When a C atom (in C4H11NSi; bonded to 3 H and N; one of 2 alike) of the adsorbed product of the step O-SiMe2(NMe2)* + H → O-SiMe(NMe2)(CH2)* + H2 (earlier: SiMe2(NMe2)2 binds at O-H and loses NMe2 as HNMe2) on OH-terminated α-cristobalite SiO2(101) bearing 4.9 single Si–OH groups per square nanometer (coverage 0.61 × 10¹⁴ cm⁻²) is calculated with r2SCAN on r2SCAN+rVV10 geometries (remark: the product may have lower forms), the ground-state partial charge on C from Bader analysis is 0.31 e, the Bader charge on C in the core-hole state, including the charge of the hole is -0.78 e, the screening electrons gained by the adsorbate with the core hole (Bader count, which overstates charge transfer) is 0.08 and the difference between the highest and lowest initial-state C 1s shifts of like atoms is 0.33 eV.